Ba2TlPCl2 in P-6m2
functional: PBEsol
remark: doubtful
direction-averaged hole mass mh (harmonic mean): 4.635 mₑ

ScSiGe in Cmcm
functional: r2SCAN+rVV10
remark: doubtful
DOS near EF (about ±0.2 eV): 0.345 states/eV per atom

AuBi₂Pt in No. 164
functional: PET-OMat-S (machine-learned potential)
remark: without LO-TO splitting
highest Γ-point phonon frequency: 150 1/cm

BaCu₂Ni in No. 160, +1% biaxial strain in the (0001) plane
functional: MACE-MPA-0 (machine-learned potential)
E_strain: 2.116 meV/atom
mean in-plane normal stress in the tension-positive convention: 1.535 GPa

CuInW2S8 in C2/c
functional: PBEsol
electron band mass: 0.43 mₑ

GeNi₂Zr in No. 194, +1.6% biaxial strain in the (0001) plane
functional: PBEsol
DOS near EF (about ±0.2 eV): 0.662 states/eV per atom
E_strain: 7.717 meV/atom
mean in-plane normal stress in the tension-positive convention: 5.553 GPa

C10H4Br4N2 in Cc, at 6 GPa
functional: LDA
electron band mass: 2.08 mₑ

CoMnV₆ in No. 65, at 5 GPa
functional: r2SCAN
cell volume per atom: 12.0 Å³ per atom

AgAs₂La₂O in No. 12, +0.8% uniaxial strain along [001]
functional: PBEsol
E_strain: 0.199 meV/atom
uniaxial stress σ (positive in tension): 0.403 GPa

ScCr2B6 in P6/mmm
functional: LDA
DOS near EF (about ±0.4 eV): 0.556 states/eV per atom
spin polarization near the Fermi level: 41.28 %
max. atomic spin moment ms: 1.316 Bohr magnetons

As₂Fe₂O₇ in No. 12
functional: r2SCAN
net magnetization: 0.00 μB/atom

CuSbTe in No. 31
functional: MACE-MPA-0 (machine-learned potential)
remark: without LO-TO splitting
highest Γ-point phonon frequency: 146 1/cm

CrPt₅ in No. 123, +0.5% biaxial strain in the (001) plane
functional: PBEsol
E_strain: 0.885 meV/atom
mean in-plane normal stress in the tension-positive convention: 1.936 GPa

Ni₇Rh in No. 225
functional: GAM
cell volume per atom: 11.6 Å³ per atom

Cs₂CuKRb₂Sb₂ in No. 166, +2% biaxial strain in the (10-10) plane
functional: GW (G₀W₀@r2SCAN)
calculated min. direct gap: 1.572 eV

Ag2PbSiO4 in I-4
functional: HSE06
calculated min. direct gap: 2.727 eV